Calculated properties

ωB97M-V/C-PCM//B3LYP-D4 gives the Si–H hydrolysis step for Si(SiH3)(OH)2-H in water, facilitated by H3PO4 (silicon cluster model) (3 further explicit waters, etchant at 1 mol/L, associative path) (remark: this method missed its lab check; in ωB97M-V/SMD it lies below a neighboring minimum, so is no barrier from that side) a ΔG‡(TS1) vs. separated reactants (Si–O formation + H transfer, 25 °C) of 90.8 kJ/mol.